Computed values

orthorhombic ScPrO3 (Cmcm, #63), permittivity: PBEsol | an optimally tuned hybrid (PBE-based, from PBEsol's permittivity) (remark: 4f levels left out) | theoretical lowest direct band gap minus fundamental band gap from the optimally tuned hybrid: 0.37 eV | tuned short-range Fock exchange fraction α: 24.4 % | mean-square spread of the Wannier orbital chosen for optimal tuning: 1.29 Å²
orthorhombic AsO2 (Pnma, #62) | an optimally tuned hybrid (PBE-based, with a spin-orbit correction) | theoretical lowest direct band gap minus fundamental band gap from the optimally tuned hybrid: 0.22 eV
NaInSe2 (I4/mcm) | an optimally tuned hybrid (PBE-based, with a spin-orbit correction) | theoretical lowest direct band gap minus fundamental band gap from the optimally tuned hybrid: 0.19 eV
rutile SnO2 (P4_2/mnm, #136) | an optimally tuned hybrid (PBE-based, with a spin-orbit correction) | theoretical lowest direct band gap minus fundamental band gap from the optimally tuned hybrid: 0.00 eV
RbBiHf2O6 (Cm) | an optimally tuned hybrid (PBE-based, with a spin-orbit correction) | theoretical lowest direct band gap minus fundamental band gap from the optimally tuned hybrid: 0.00 eV
monoclinic Al2HgO4 (C2/m, #12) | an optimally tuned hybrid (PBE-based, with a spin-orbit correction) | theoretical lowest direct band gap minus fundamental band gap from the optimally tuned hybrid: 0.02 eV
tetragonal MgBa2F6 (I4/mmm, #139) | an optimally tuned hybrid (PBE-based, with a spin-orbit correction) | theoretical lowest direct band gap minus fundamental band gap from the optimally tuned hybrid: 0.03 eV
monoclinic NbYSr2O6 (P2_1/c, #14) | an optimally tuned hybrid (PBE-based, with a spin-orbit correction) | theoretical lowest direct band gap minus fundamental band gap from the optimally tuned hybrid: 0.04 eV
K2CuNbSe4 (Fddd) | an optimally tuned hybrid (PBE-based, with a spin-orbit correction) | theoretical lowest direct band gap minus fundamental band gap from the optimally tuned hybrid: 0.19 eV
monoclinic HgAg2S2 (C2/m, #12) | an optimally tuned hybrid (PBE-based, with a spin-orbit correction) | theoretical lowest direct band gap minus fundamental band gap from the optimally tuned hybrid: 0.46 eV
Ba2LuO3F (Pnma) | an optimally tuned hybrid (PBE-based, with a spin-orbit correction) | theoretical lowest direct band gap minus fundamental band gap from the optimally tuned hybrid: 0.00 eV
orthorhombic AlAg2BS4 (P222_1, #17) | an optimally tuned hybrid (PBE-based, with a spin-orbit correction) | theoretical lowest direct band gap minus fundamental band gap from the optimally tuned hybrid: 0.22 eV
BeSO4 (P3121) | an optimally tuned hybrid (PBE-based) | theoretical lowest direct band gap minus fundamental band gap from the optimally tuned hybrid: 0.19 eV | tuned short-range Fock exchange fraction α: 42.0 % | mean-square spread of the Wannier orbital chosen for optimal tuning: 3.44 Å²
KYGeS4 (P21) | an optimally tuned hybrid (PBE-based, with a spin-orbit correction) | theoretical lowest direct band gap minus fundamental band gap from the optimally tuned hybrid: 0.11 eV
tetragonal HfBiO3Br (P4/nmm, #129) | an optimally tuned hybrid (PBE-based, with a spin-orbit correction) | theoretical lowest direct band gap minus fundamental band gap from the optimally tuned hybrid: 0.54 eV
tetragonal Pa2BaCs2O7 (I4/mmm, #139) | an optimally tuned hybrid (PBE-based, with a spin-orbit correction) | theoretical lowest direct band gap minus fundamental band gap from the optimally tuned hybrid: 0.00 eV
orthorhombic Si2N3H (Cmc2_1, #36) | an optimally tuned hybrid (PBE-based) | theoretical lowest direct band gap minus fundamental band gap from the optimally tuned hybrid: 0.18 eV | tuned short-range Fock exchange fraction α: 33.2 % | mean-square spread of the Wannier orbital chosen for optimal tuning: 1.21 Å²
orthorhombic LiK2Sb (Cmcm, #63) | an optimally tuned hybrid (PBE-based, with a spin-orbit correction) | theoretical lowest direct band gap minus fundamental band gap from the optimally tuned hybrid: 0.10 eV
palmierite-type V2Sr3O8 | an optimally tuned hybrid (PBE-based, with a spin-orbit correction) | theoretical lowest direct band gap minus fundamental band gap from the optimally tuned hybrid: 0.19 eV
cubic perovskite MgRbF3 | an optimally tuned hybrid (PBE-based, with a spin-orbit correction) | theoretical lowest direct band gap minus fundamental band gap from the optimally tuned hybrid: 0.04 eV
orthorhombic AgTlTe (Pnma, #62) | an optimally tuned hybrid (PBE-based, with a spin-orbit correction) | theoretical lowest direct band gap minus fundamental band gap from the optimally tuned hybrid: 0.14 eV
SrCaSi2N4 (P-1) | an optimally tuned hybrid (PBE-based, with a spin-orbit correction) | theoretical lowest direct band gap minus fundamental band gap from the optimally tuned hybrid: 0.24 eV
monoclinic RbScS2O8 (C2/m, #12) | an optimally tuned hybrid (PBE-based, with a spin-orbit correction) | theoretical lowest direct band gap minus fundamental band gap from the optimally tuned hybrid: 0.03 eV
monoclinic Be2BO3HF2 (C2, #5) | an optimally tuned hybrid (PBE-based) | theoretical lowest direct band gap minus fundamental band gap from the optimally tuned hybrid: 0.00 eV | tuned short-range Fock exchange fraction α: 39.0 % | mean-square spread of the Wannier orbital chosen for optimal tuning: 0.82 Å²